[DFT-HSE06] gallium nitride, Mg substitutional on Ga complexed with a Ca substitutional on Ga, charge 0, spin 1, about C1 symmetry, nucleus: Ga with 4 N at 1.92 to 1.96 Å, 4.02 Å from the atom with the most spin (remark: the isotropic part lacks core polarization): isotropic hyperfine parameter a(⁶⁹Ga) = -50.2 MHz, Ga-69 dipolar hyperfine constant A_dip (A∥ = A_iso + 2A_dip) = 0.85 MHz
[DFT-HSE06] monoclinic gallium(III) oxide, Ca substitutional on Ga complexed with a C substitutional on O, charge 0, spin 1/2, on the O site with 3 Ga at a mean 1.91 Å and the Ga site with 6 O at a mean 2.00 Å, about C1 symmetry, nucleus: Ga with 5 O at 1.99 to 2.08 Å and 1 C at 2.06 Å, 2.06 Å from the atom with the most spin (remark: the isotropic part lacks core polarization): isotropic hyperfine parameter a(⁶⁹Ga) = -53.4 MHz, Ga-69 dipolar hyperfine constant A_dip (A∥ = A_iso + 2A_dip) = 5.95 MHz